crystal	space group	functional	reflectance (450 nm) [%]	reflectance (550 nm) [%]	reflectance (633 nm) [%]	reflectance (650 nm) [%]
SrAg₂InSn	No. 44	DFT (r2SCAN)	60	58	47	46
SrNiSi₂	No. 166	DFT (r2SCAN)	33	36	36	37
LaNi₂Al	No. 59	DFT (r2SCAN)	53	54	58	59
Er₂Ni₁₂P₇	No. 174	DFT (r2SCAN)	40	46	49	49
Ti₂PdAuAl₂	No. 187	DFT (r2SCAN)	43	53	56	56
YNi2Zn	P63/mmc	DFT (r2SCAN)	53	59	58	59
TaNiIrPt	I-4m2	DFT (r2SCAN)	56	49	50	49
CmPd3	Pm-3m	DFT (r2SCAN)	51	42	36	36
TiW	No. 11	DFT (r2SCAN)	51	51	52	53
BaCa₅Au₆	No. 10	DFT (r2SCAN)	32	34	57	61
Ta₈Nb₂Au	No. 12	DFT (r2SCAN)	49	57	63	64
ScNiAlN	No. 129	DFT (r2SCAN)	37	40	37	37
Ca₂MgPtAl₃Ge₂	No. 38	DFT (r2SCAN)	54	51	55	55
CaPtIn₃	No. 107	DFT (r2SCAN)	52	55	54	55
Au₂GeSb	No. 166	DFT (r2SCAN)	81	79	80	80
CaVNiP2	I-4m2	DFT (r2SCAN)	36	45	46	44